Calculated properties

0.25 ML O(fcc)/Ir(111)-(2×2), C atom (bonded to O and Co; one of 2 alike) of intact adsorbed Co(CO)3(NO), adsorbate coverage of 0.98 per nm² by r²SCAN ΔSCF on r²SCAN+rVV10 geometries (remark: its lab check passed, but had no case like this; partly dissociated, with a bond stretched by over 18%; at best metastable, as a reacted form is lower) => C 1s binding energy (referenced to the Fermi level, calibrated to one measured line) 286.06 eV
a-Si4O5N2, reaction Si-O + HBr → Si-Br + H-O of one molecule with one Si-O bond, lowest value found among bonds of this type by rev-vdW-DF2 on r²SCAN+rVV10 geometries (remark: the same calculation in r2SCAN+rVV10 missed its lab check on reaction energies; a learned potential made the glass) => ΔE_rxn (vs. free molecule + empty glass, negative = favourable) -0.43 eV